## CaMoO4 (I41/amd), holes
r2SCAN + SOC results
remark: The holes are so heavy that they may hop rather than move in bands, which the calculation assumes
thermopower at 900 K for a doping level of 1e+18 cm⁻³: 908 μV K⁻¹
thermopower at 900 K for a doping level of 1e+19 cm⁻³: 710 μV K⁻¹
thermopower at 900 K for a doping level of 1e+20 cm⁻³: 512 μV K⁻¹
thermopower at 900 K for a doping level of 1e+21 cm⁻³: 314 μV K⁻¹

## Cs2H6TeO6Cl2 (P21/c), holes
HSE06 + SOC results
remark: The holes are so heavy that they may hop rather than move in bands, which the calculation assumes
thermopower at 900 K for a doping level of 1e+18 cm⁻³: 841 μV K⁻¹
thermopower at 900 K for a doping level of 1e+19 cm⁻³: 643 μV K⁻¹
thermopower at 900 K for a doping level of 1e+20 cm⁻³: 444 μV K⁻¹
thermopower at 900 K for a doping level of 1e+21 cm⁻³: 245 μV K⁻¹

## CaYBiSe4 (P2/m, #10), holes
r2SCAN + SOC results
thermopower at 900 K for a doping level of 1e+18 cm⁻³: 720 μV K⁻¹
thermopower at 900 K for a doping level of 1e+19 cm⁻³: 530 μV K⁻¹
thermopower at 900 K for a doping level of 1e+20 cm⁻³: 336 μV K⁻¹
thermopower at 900 K for a doping level of 1e+21 cm⁻³: 150 μV K⁻¹

## K2UGeO6 (P4_2/m, #84), holes
r2SCAN + SOC results
thermopower at 900 K for a doping level of 1e+18 cm⁻³: 775 μV K⁻¹
thermopower at 900 K for a doping level of 1e+19 cm⁻³: 576 μV K⁻¹
thermopower at 900 K for a doping level of 1e+20 cm⁻³: 378 μV K⁻¹
thermopower at 900 K for a doping level of 1e+21 cm⁻³: 180 μV K⁻¹